Calculated properties

- non-crystalline In–Ga–Zn oxide with [In]:[Ga]:[Zn] = 3:2:1, O vacancy holding two H (charge +2): DFT-r2SCAN (remark: not checked against measurements; a learned potential made the glass; with the core hole its sign may differ) scatter (1σ) of the initial-state O 1s binding-energy shift among 8 sites, each averaged over the non-hydroxyl O within 4 Å of the defect, relative to the same atoms without it 0.07 eV
- non-crystalline In–Ga–Zn oxide with [In]:[Ga]:[Zn] = 4:1:1, interstitial H (charge +1): DFT-r2SCAN (remark: not checked against measurements; a learned potential made the glass; with the core hole its sign may differ; some sites aren't minima in HSE06; some sites include a lasting rearrangement of the glass) scatter (1σ) of the initial-state O 1s binding-energy shift among 30 sites, each averaged over the non-hydroxyl O within 4 Å of the defect, relative to the same atoms without it 0.08 eV
- a-In2O3, O vacancy holding one H (charge +1): DFT-r2SCAN (remark: not checked against measurements; a learned potential made the glass; with the core hole its sign may differ; some sites include a lasting rearrangement of the glass) initial-state O 1s ΔBE scatter (1σ) among 21 sites, each averaged over O within 4 Å of the defect, relative to the same atoms without the defect 0.07 eV
- amorphous In-Ga-Zn oxide (In:Ga:Zn = 2:1:1), interstitial H (charge +1): DFT-r2SCAN (remark: not checked against measurements; a learned potential made the glass; with the core hole its sign may differ; some sites aren't minima in HSE06; some sites include a lasting rearrangement of the glass) scatter (1σ) of the initial-state O 1s binding-energy shift among 33 sites, each averaged over the non-hydroxyl O within 4 Å of the defect, relative to the same atoms without it 0.08 eV